LaZrNi2Ge2(11-20) slab (space group P-3m1, trigonal), slab thickness = 4.2 Å
functional: HSE
remark: doubtful: it includes the strain energy of another functional's geometry
E_surf: 1.59 J m-2

Fe5Ga (space group C2/m)
functional: GGA-PBEsol
computed VBM–CBM gap: 0.00 eV

La3Pd2CuIn3(10-10) slab (space group P-62m, hexagonal), slab thickness = 19.7 Å
functional: r²SCAN
computed VBM–CBM gap: 0.00 eV

Ba2ZnO3 (space group C2/c, monoclinic), point defect Y_Ba (site 1 of 2), 1 of 8 replaced
functional: vdW-DF2
remark: doubtful: the moment doesn't fit the electron count, so bands are partly filled on this k-mesh
net spin magnetization integrated over the cell: 0.875 μB
highest spin moment of any atom: 0.141 μB

Pt2Sn3 (space group R-3c), Pb substituting for Sn, 1 in 18
functional: r²SCAN
unit-cell parameter a: 6.839 Å
lattice parameter c: 17.08 Å
average bond length at the dopant site (4 nearest neighbors): 2.796 Å
atomic volume change ΔΩ/Ω0: 0.551 %

Sc2InSi2 (space group P4/mbm)
functional: r²SCAN
K0: 94 GPa

ordered WSe1.5Te0.5 (space group P2/m, monoclinic)
functional: PET-OMAD-S+D3(BJ) (machine-learned potential)
remark: without LO-TO splitting
top zone-centre optical mode: 300 cm^-1

LiMgWPd9 (space group I4/mmm, tetragonal)
functional: r²SCAN
ΔEf: -0.27 eV per atom

Sc3CuAl2 (space group P4/mmm, tetragonal)
functional: vdW-DF3-opt2
remark: doubtful: it includes the strain energy of another functional's geometry
ΔEf: -0.42 eV per atom

MgZnS2 (space group P3m1), (11-20) surface, 9.7 Å film
functional: HSE
computed VBM–CBM gap: 4.03 eV

Mg2TiO4 (space group P4122), V substituting for Mg (6-fold site), 1 in 8
functional: r²SCAN
net spin magnetization integrated over the cell: 3 μB
highest spin moment of any atom: 2.013 μB

Fe5Si (space group P-3m1)
functional: MACE-MPA-0 (machine-learned potential)
elastic constant C44: 76.34 GPa
polycrystalline Poisson's ratio ν (Hill average): 0.304
polycrystalline longitudinal elastic wave velocity vl: 6.410 km/s
transverse elastic wave velocity in the polycrystal: 3.404 km/s
Debye temperature from elastic constants: 502.5 K